First-principles data

Compound & Symmetry & System & Functional & Remark & Result \\
\hline
ThP$_2$S$_6$ & P4$_2$/m, No. 84 & V$_{\mathrm{P}}^{0}$ defect, 36-atom cell, from the pure elements & SOGGA & doubtful: it includes the strain energy of another functional's geometry & formation enthalpy 3.34 eV \\
Sc2SbO2 & I4/mmm & Ge substituting for Sb, 1 in 5 & DFT-r2SCAN & - & lattice constant a 3.611 Å; c 12.66 Å; mean distance between the dopant and its 20 nearest neighbours 3.483 Å; relative change in volume per atom -0.190 % \\
samarium ruthenium silicide (SmRu$_2$Si$_2$) & I4/mmm, No. 139 & - & PBEsol+U & - & volume per atom 16.7 Å^3/atom \\
AuAgCs$_2$Cl$_4$F$_2$ & Fmmm, No. 69 & - & r2SCAN+D3(BJ) & - & orientationally averaged effective hole mass (harmonic average) 0.787 m_e \\
Cr$_3$Fe intermetallic & R-3m, No. 166 & (0001) slab, 4.8 Å film & DFT-r2SCAN & doubtful & surface energy γ 2.96 J/m2 \\
Nb$_2$FePd intermetallic & P4/mmm, No. 123 & - & DFT-PBEsol & - & volume per atom 14.7 Å^3/atom \\
Mg$_8$Hg$_4$TeS$_7$Se$_4$ & P3m1, No. 156 & - & AM05 & doubtful: it includes the strain energy of another functional's geometry & HgMg$_2$S$_2$Se–HgMg$_2$Te$_2$Se mixing energy (P3m1 endmembers as reference) 2.936 meV/atom \\
lead tin selenide (PbSnSe$_2$) & - & Pb$_{\mathrm{Sn}}^{0}$ defect in a sheet, 36-atom cell, from the pure elements & SevenNet-0 (machine-learned potential) & doubtful: it includes the strain energy of another functional's geometry & formation enthalpy -0.18 eV \\